Computed values

Task: estimate the PBEsol on HSE06 geometries result for substitutional Ga on the Si site complexed with substitutional Al on the Si site in low quartz (SiO2) (charge -1, spin 1/2, about C1 symmetry, nucleus: Si with 4 O at 1.58 to 1.62 Å, 3.4 Å from the atom with the most spin) (remark: the isotropic part lacks core polarization).
Answer: isotropic HFCC of ²⁹Si 2.17 MHz and ²⁹Si dipolar hyperfine coupling T (A∥ = a_iso + 2T) -0.35 MHz

Q: What does HSE06 give for substitutional Sb on the Y site in cubic Y2O3 (on the Y site with 6 O neighbours at a mean 2.28 Å, net spin 1 μB at charge +1 and 0 μB at charge 0) (remark: one charge is never the lowest (negative U); such barriers missed their lab check, and real ones can be far lower)?
A: The classical barrier to electron trapping by the defect in charge state +1, from configuration-coordinate curves is 0.62 eV and the Marcus-theory energy barrier to electron capture, initial charge +1 is 0.48 eV.

Task: estimate the r2SCAN+rVV10//rev-vdW-DF2 result for AlH2(dmap) adsorbed on Al-terminated NiAl(100) (dmap: 1-dimethylamino-2-propoxide) (remark: the same calculation in rev-vdW-DF2 missed its lab check on binding energies).
Answer: adsorption Gibbs free energy ΔG_ads(T, p) at T = 200 °C and p = 10 Pa, harmonic approximation -2.16 eV, adsorption Gibbs free energy ΔG_ads(T, p) at T = 300 °C and p = 10 Pa, harmonic approximation -1.86 eV and adsorption Gibbs free energy ΔG_ads(T, p) at T = 400 °C and p = 10 Pa, harmonic approximation -1.56 eV

Q: What does RPBE on rescaled rev-vdW-DF2 geometries give for W_Ta defect at a depth of 3.7 Å in N-terminated ε-TaN(10-11) (remark: the same calculation in rev-vdW-DF2 missed its lab check on pure metals)?
A: The W-for-Ta substitution energy vs. solid tungsten and tantalum is 2.19 eV.